[PBEsol on r2SCAN geometries] reconstructed amorphous HfO2 with F, recoil ejection of HfF from the surface, Hf at z_top − 3.49 Å (z_top = highest atom), HfF kicked as one unit along the outward normal with its shared ligands, bonded to the surface via 4 Hf-O, 2 Hf-F and 1 F-Hf, A = 1.19 nm², T = 0 K (remark: not checked against measurements; a learned potential made the glass): ΔE for removal of neutral HfF to infinity (all atoms frozen) = 21.36 eV
[HSE06 on r2SCAN geometries] Si(111):H (1 H per top Si) + 1.7 HF/nm², recoil ejection of Si from the surface, kick along the outward normal to the Si atom and not to its ligands, which has 1 Si-Si, 2 Si-F and 1 Si-H bonds to the surface or its ligands and lies 0.65 Å below the highest atom, 1.15 nm² cell at 0 K (remark: the same calculation in r2SCAN missed its lab check on differences between elements' cohesive energies): energy to remove a neutral Si atom to infinity without relaxation = 15.53 eV